DFT results

Within hybrid DFT (HSE06), C at an interstitial site (Cᵢ) in a-O-Zn-Sn (20 at.% Zn and 20 at.% Sn, balance O) (averaged over sites) (remark: this method missed its lab check; a learned potential made the glass; only 2 of 6 sites gave a value) is found to have a vertical level above valence band (charge -1 to 0) of 0.83 eV, a vertical level below conduction band (charge -1 to 0) of 1.62 eV, a vertical level above valence band (charge -4 to -3) of 1.29 eV and a vertical level below conduction band (charge -4 to -3) of 1.17 eV.
O vacancy in amorphous InGaZnO4 (mean over sites) was studied in hybrid DFT (HSE06) (remark: this method missed its lab check; a learned potential made the glass; only 4 of 12 sites gave a value), where its vertical level above valence band (charge +1 to +2) equals 1.65 eV and its vertical level below conduction band (charge +1 to +2) equals 1.09 eV.